When a pair made of Al-site Ti and Al-site Hf (TiAl–HfAl) in w-AlN (charge +1, spin 1/2, about Cs symmetry, nucleus: N with 3 Al at 1.88 to 1.93 Å, 1 Ti at 2.04 Å and 1 Hf at 2.90 Å, 2.04 Å from the atom with the most spin) is calculated with r2SCAN on HSE06 geometries, the ¹⁴N quadrupole coupling constant e²qQ/h is -0.62 MHz and the Voronoi spin population of the atom is 0.044 electrons.